Calculated properties

bare cubic TaN(100), distorted, surface Ta atom (bonded to 5 N, and to C of the adsorbate; 0.5 Å below the adsorbate-free surface's top heavy atom) beside reacted CH3F (split into CH3 (on Ta) and F (on Ta)), coverage 0.65 per nm²
functional: r²SCAN ΔSCF on r²SCAN+rVV10 geometries
remark: its lab check passed, but had no case like this; the thin slab distorts; the surface is metastable, as it has a lower form; the slab is probably too thin, so it may be 0.4 eV off; other products may be lower
ΔBE(Ta 4f7/2) vs. the substrate peak: -0.22 eV
initial-state component of the Ta 4f7/2 binding energy shift with respect to the substrate line: -0.38 eV
Ta 4f7/2 XPS shift due to final-state effects, measured from the substrate's own peak: 0.16 eV

amorphous HfO₂ surface at a coverage of 6.7 OH per nm², Ta atom (in C12H29N3Ta; bonded to 3 N, and to 2 O of the surface) of the adsorbed product of the step O-H* + Ta(NtBu)(NEt2)3 → O-Ta(NtBu)(NEt2)2* + HNEt2, at a coverage of 0.84/nm²
functional: HSE06 ΔSCF on r²SCAN+rVV10 geometries
remark: not checked against measurements; one small patch, and a learned potential made the glass; the product may have lower forms; less sure for a transition metal in a compound
core-level Ta 4f7/2 binding-energy shift (relative to Ta bonded to 4 N in gaseous Ta(NtBu)(NEt2)3): -0.25 eV

bare, unpassivated (101̄0) GaN, Ta atom (bonded to 5 Cl, and to 2 N of the surface) of intact adsorbed TaCl5, at a coverage of 1.01/nm²
functional: PBEsol ΔSCF on r²SCAN+rVV10 geometries
remark: not checked against measurements; partly dissociated, with a bond stretched by over 18%; less sure, as electrons probably drifted into a level that the hole pulls down; less sure for a transition metal in a compound
Ta 4f7/2 chemical shift referenced to the tantalum atom bonded to 5 Cl in the free TaCl₅ molecule: -2.39 eV

amorphous Ta₂O₅ surface at a coverage of 4.7 OH per nm², Ta atom (in C8H20N2OTa; bonded to 2 N and O, and to O of the surface) of the adsorbed product of the step O-Ta(NtBu)(NEt2)2* + H2O → O-Ta(NtBu)(NEt2)(OH)* + HNEt2 (earlier: Ta(NtBu)(NEt2)3 binds at O-H and loses NEt2 as HNEt2), at a coverage of 0.79/nm²
functional: HSE06 ΔSCF on r²SCAN+rVV10 geometries
remark: its lab check passed, but had no case like this; one small patch, and a learned potential made the glass; the surface is metastable, as it has a lower form; the product may have lower forms; less sure for a transition metal in a compound
ΔBE(Ta 4f7/2) vs. the substrate peak: -1.73 eV

bare, unpassivated (110) GaAs, Ta atom (bonded to 5 Cl, and to As of the surface) of intact adsorbed TaCl5, at a coverage of 0.74/nm²
functional: HSE06 ΔSCF on r²SCAN+rVV10 geometries
remark: not checked against measurements; less sure, as electrons probably drifted into a level that the hole pulls down; less sure for a transition metal in a compound
Ta 4f7/2 chemical shift referenced to the tantalum atom bonded to 5 Cl in the free TaCl₅ molecule: -2.60 eV